1. amorphous InGaZnO4 of low density (4.75 g/cm³), O atom (neighbours Zn at 1.96 Å (which has 4 O), In at 2.28 Å (5 O), In at 2.30 Å (6 O), In at 2.31 Å (3 O); 3.04 Å from the defect) at an O vacancy holding one H (charge -1; as H on metal; the missing O was bonded to 2 In and 1 Zn; nearest metals In at 1.4 Å, In at 2.4 Å, Zn at 2.6 Å, Ga at 3.1 Å and In at 3.7 Å): r2SCAN ΔSCF (remark: not checked against measurements; a learned potential made the glass; metals trap two of the electrons, and in HSE06 such forms are almost never as stable as charge +1; without the cell's charged background, about 0.2 eV higher per unit of positive charge) oxygen 1s core-level binding energy minus its mean value in the film without defects -0.84 eV